1. monoclinic As2Mo (C2/m), initialized in the C2 phase: WC (remark: doubtful: it includes the strain energy of another functional's geometry) energy relative to the C2/m structure 0.04 meV/atom
2. hexagonal OTi (P-62m): MACE-MPA-0 (machine-learned potential) energy relative to the C2/m structure 60.32 meV/atom
3. Sr2InTaO6 (P21/c): PBEsol energy relative to the C2/m structure -5.45 meV/atom
4. monoclinic HfO2 (P2_1/c): BLYP (remark: doubtful: it includes the strain energy of another functional's geometry) energy relative to the C2/m structure -5.49 meV/atom
5. orthorhombic ordered Mg0.75Zn0.25O (Cmmm): rigid-ion Morse (force field) energy relative to the C2/m structure 0.26 meV/atom
6. Ta2O5 (C2/m), started as C2: PBE (remark: doubtful: it includes the strain energy of another functional's geometry) energy relative to the C2/m structure -0.07 meV/atom
7. tetragonal ordered PbS0.5Se0.5 (P4/mmm): PBEsol energy relative to the C2/m structure 7.57 meV/atom
8. B2 CoFe (Pm-3m): PBE (remark: doubtful: it includes the strain energy of another functional's geometry) energy relative to the C2/m structure -220.7 meV/atom